Computed values

Formula & Space group & Case & Method & Remark & Result \\
\hline
InGaZnO4 (IGZO) & P2/m & manganese dopant on a gallium site, Ga and Zn ordered in rows, charge 0, spin 2, about Cs symmetry, nucleus: Mn with 5 O at 1.90 to 1.97 Å, part of the defect and with the most spin & DD-PBE0 on HSE06 geometries & - & net spin on the atom (in its Voronoi cell) 3.772 electrons \\
the reaction Ni(tmeda)Cl2* + Al(CH3)2Cl* → Ni(tmeda)Cl* + Al(CH3)2Cl2* on Al/Ni-terminated NiAl(110) & - & tmeda: tetramethylethylenediamine & optB88-vdW//rev-vdW-DF2 & the same calculation in rev-vdW-DF2 missed its lab check; the path may rise further; only an estimate, as no saddle converged; further bonds break past the saddle & activation barrier from the separately adsorbed reactants 0.57 eV \\
GaN (wurtzite), B content 4.17% of cation sites & - & (0001) film under +1% biaxial strain, one quasirandom Ga46B2N48 supercell, lowest of the unconstrained polarization-reversal paths found, 48 f.u. reversed & HSE06 on r2SCAN+rVV10 geometries & not checked against measurements & switching barrier 102.3 meV per formula unit \\
bare Cu(111) surface & - & RuO4 adsorbed on a full inhibitor layer of CF3COOH (bound by CF3COOH → C2O2F3* + ½ H2; 6.1 per nm²), 1.48 nm² supercell, gas pressure 10 Pa & transition-state theory on rev-vdW-DF2//r2SCAN+rVV10 & not checked against measurements; it binds more strongly between the inhibitors; rates may be too high at low temperature; with estimated vibrations & log10 of the equilibrium fractional coverage by the intact molecule, ignoring reactions (250 °C) -10.3 \\